According to HSE06-D3(BJ)//r2SCAN+rVV10, the reaction O-H* + Ru(chd)(CO)3 → O-Ru(CO)3(chd·H)* (Ru(chd)(CO)3 = tricarbonyl(1,3-cyclohexadiene)ruthenium) on amorphous HfO2 with 6.7 OH per nm² (1.19 nm² cell) (remark: r2SCAN+rVV10 missed its lab check on barriers; a lower path may exist; one patch of a glass that a learned potential made) has an activation energy from the adsorbed state of 2.43 eV and a ΔE‡ relative to the separated reactants of 1.17 eV.
At the RPBE//r2SCAN+rVV10 level, the etch step (*O)2(*SiH)SiH + HCl(g) → (*O)2SiHCl + *SiH2 (HCl breaking the Si-Si dimer bond; O inserted in two of its back bonds) on (2×1) Si(100) with H on every dimer atom, one each (1.18 nm² surface cell) (remark: r2SCAN+rVV10 missed its lab check on barriers) shows an activation barrier relative to the adsorbed state of 1.38 eV, a saddle-point energy relative to the separated reactants of 1.46 eV, a barrier height for the reverse reaction of 2.49 eV and an overall barrier height, max(Ej − Ei) for state j after state i of 1.46 eV.
According to r2SCAN+rVV10, the reaction O-H* + TiBr4 → O-TiBr3* + HBr on a-SiO₂ slab with 4.1 surface OH per nm² (1.45 nm² supercell) (remark: this method missed its lab check on barriers; a higher saddle may lie on the way; a lower path may exist; one patch of a glass that a learned potential made; the adsorbed and transition states count from slightly different forms of the surface; the slab has a lower form) has an activation energy from the adsorbed state of 0.52 eV.
At the r2SCAN+rVV10 level, the reaction P(SiH3)3(g) + Cl* → P(SiH3)2* + SiH3Cl(g) (exchange with a surface group; the two bonds swap partners) at a surface Ge atom next to Si on Cl/Si(001)-(2×1) (2.36 nm² surface cell) (remark: not checked against measurements) shows an activation barrier relative to the adsorbed state of 0.99 eV, a ΔETS with reactants at infinite separation as reference of 0.68 eV and a reverse barrier from the adsorbed products of 0.65 eV.
According to rev-vdW-DF2//r2SCAN+rVV10, the etch step (*N)2(*NH)Si(NH2) + HF(g) → (*N)2(*NH)SiF + NH3(g) (HF replacing NH2, with a neighbouring group of the surface as the proton's relay) on amorphous Si₃N₄ with NH₂ and NH surface densities of 4.3 and 4.3 nm⁻² (initial d(Si-N) = 1.71, 1.71, 1.81, 1.85 Å at the reacting Si, 1.71 Å bond broken, cell area 1.16 nm²) (remark: r2SCAN+rVV10 missed its lab check on barriers; its edge-sharing tetrahedra may be unusually reactive; one patch of a glass that a learned potential made; one site of one small amorphous model; other bonds change too; the surface is metastable, as it has a lower form) has an activation barrier (from an intermediate) of 1.20 eV, a saddle-point energy relative to the separated-reactant asymptote of 0.28 eV and a reverse activation energy from an intermediate of 1.48 eV.
At the optB88-vdW//r2SCAN+rVV10 level, the reaction MoO2Cl2 → MoO2Cl2* (between the inhibitors) at a full inhibitor layer of ethanethiol (bound by EtSH → C2H5S* + ½ H2; 5.9 per nm²) on bare Mo(110) (1.54 nm² cell) (remark: not checked against measurements; the adsorbed precursor is ionized, so this holds only at about one per cell; the inhibitors move aside, over an unknown barrier; the top may be a constrained point on the way into the layer) shows an activation energy from the adsorbed state of 1.00 eV.
At the r2SCAN+rVV10 level, the reaction N-H* + MoO2Cl2 → N-MoO2Cl* + HCl (first ligand exchange) on TiN(111), with a full layer of NH in the places of the next N (0.93 nm² surface cell) (remark: this method missed its lab check on barriers; a lower path may exist; other bonds change too; the path was followed in a higher electronic state) shows an activation barrier relative to the adsorbed state of 1.14 eV, a ΔETS with reactants at infinite separation as reference of -0.01 eV, a reverse barrier from the adsorbed products of 1.24 eV and an overall barrier height, largest energy difference between any state and a later, higher one, counting desorption of 1.14 eV.
At the r2SCAN+rVV10 level, the reaction C3H9OSi* + H2 → C3H10OSi + H* at a full inhibitor layer of (dimethylamino)trimethylsilane (bound by SiMe3(NMe2) + H* → SiC3H9* + C2H7N; 2.7 per nm²) on amorphous WO3 with 4.1 OH per nm² (a model of tungsten's native oxide) (1.46 nm² cell) (remark: this method missed its lab check on layers' densities and losses; one patch of a glass that a learned potential made) shows an activation energy from the adsorbed state of 2.32 eV, a ΔE‡ relative to the separated reactants of 2.25 eV, a reaction energy from the separated reactants to the adsorbed products of 1.55 eV, a reaction energy from the separated reactants to the separated products of 1.87 eV and an energy cost of desorbing the volatile by-product of 0.32 eV.
According to rev-vdW-DF2 on r2SCAN+rVV10 geometries, the reaction Si-CH3 + H2O → Si-OH + CH4 of one molecule with one Si-CH3 bond in amorphous hydrogenated silicon carbonitride (a-SiCN:H) containing 39 at.% hydrogen (Si₃₆N₂₂C₂₈H₅₄ model) (at the bond with the lowest TS energy found) (remark: barely checked against measurements; the glass is a bond-switching model; probably about 0.2 eV too low, to judge by coupled cluster on molecules) has an activation energy relative to the molecule's lowest-energy state next to the bond of 1.82 eV.
According to RPBE//r2SCAN+rVV10, the reaction HBpin → C6H12BO2* + H* (by C-H scission; HBpin = pinacolborane) on clean W(110) (1.13 nm² supercell) (remark: r2SCAN+rVV10 missed its lab check on barriers) has an activation energy from the adsorbed state of 0.83 eV and a ΔE‡ relative to the separated reactants of 0.44 eV.
At the HSE06-D3(BJ)//r2SCAN+rVV10 with a ωB97M-V cluster correction level, the etch step (*Ge)3GeCl + HF(g) → (*Ge)2GeClF + *GeH (HF breaking the Ge-Ge back bond) on Ge(111) surface with each topmost Ge atom bonded to one Cl atom (1.25 nm² surface cell) (remark: r2SCAN+rVV10 missed its lab check on barriers) shows an activation barrier relative to the adsorbed reactants of 2.58 eV, a saddle-point energy relative to the separated-reactant asymptote of 2.45 eV and a backward barrier of 1.45 eV.
At the r2SCAN+rVV10 level, the reaction O-H* + SiMe2(nBu)(NMe2) → O-SiMe2(nBu)* + HNMe2 (SiMe2(nBu)(NMe2) = butyl(dimethylamino)dimethylsilane) on a-Al₂O₃ slab with 7.2 surface OH per nm² (2.22 nm² supercell) (remark: this method missed its lab check on barriers; a lower path may exist; one patch of a glass that a learned potential made; the slab has a lower form) shows an activation energy from the adsorbed state of 0.99 eV and a ΔE‡ relative to the separated reactants of -0.43 eV.
At the RPBE//r2SCAN+rVV10 level, the reaction C2H5* → H* + C2H4(g) (β-hydride elimination; the group's β H atom goes to a surface Ga atom that is two bonds from its site) at the two atoms of one dimer (Ga-C2H5 and bare As) on otherwise clean GaAs(001)-c(4×4)α (middle dimer of the dimer group, 1.28 nm² slab cell) (remark: not checked against measurements; a lower path may exist) shows a barrier height of 1.65 eV, a reverse barrier from the adsorbed products of 0.38 eV and an overall barrier height, largest energy difference between any state and a later, higher one, counting desorption of 1.65 eV.
According to r2SCAN+rVV10, the reaction Te (adatom) + As (top layer) → Te (top layer) + As (adatom) (an adatom's exchange into the top layer) on clean AlAs(110) surface (1.36 nm² surface cell) (remark: not checked against measurements; a spin crossing wasn't calculated; its electronic state is in doubt) has a barrier height of 1.16 eV and a reverse activation barrier Ea(rev) of 1.13 eV.
According to rev-vdW-DF2//r2SCAN+rVV10, the reaction Al (adatom) + Si (top layer) → Al (top layer) + Si (adatom) (an adatom's exchange into the top layer) on bare Si(001)-(2×1) surface, biaxial strain −1.5% (2.29 nm² surface cell) (remark: not checked against measurements; a lower path may exist) has a barrier height of 1.49 eV and a reverse activation energy from an intermediate of 1.05 eV.
At the RPBE//r2SCAN+rVV10 level, the reaction H* + H* → H2(g) (recombinative desorption) at neighbouring atoms of two dimers in one row (Si-H and Si-H) on H-terminated Si(001)-(2×1) with one C atom in the nearest equivalent surface site not bonded to the reaction site (2.36 nm² surface cell) (remark: r2SCAN+rVV10 missed its lab check on barriers) shows a barrier height of 2.14 eV, a reverse barrier from the adsorbed products of 0.05 eV and an overall barrier height, largest energy difference between any state and a later, higher one, counting desorption of 2.14 eV.
According to r2SCAN+rVV10, the reaction aniline → NHPh* + H* (by N-H scission) on hydroxylated monoclinic ZrO2(-111), with 4.5 bridging OH per nm² (1.33 nm² cell) (remark: this method missed its lab check on barriers; includes a rearrangement of the surface) has an activation energy from the adsorbed state of 0.88 eV.
At the optB88-vdW//r2SCAN+rVV10 level, the reaction MoOCl4 → MoCl4* + O* on bare Co(0001) (0.84 nm² cell) (remark: r2SCAN+rVV10 missed its lab check on barriers; other bonds change too; the adsorbed molecule has a nearly broken bond; the path was followed in a higher electronic state) shows an activation energy from the adsorbed state of 0.62 eV.
At the optB88-vdW//r2SCAN+rVV10 level, the reaction Hthd → C11H19O2* + H* (by C-H scission; Hthd = 2,2,6,6-tetramethyl-3,5-heptanedione (enol)) on clean Cu(111) (1.48 nm² supercell) (remark: r2SCAN+rVV10 missed its lab check on barriers) shows an activation energy from the adsorbed state of 1.56 eV and a ΔE‡ relative to the separated reactants of 0.63 eV.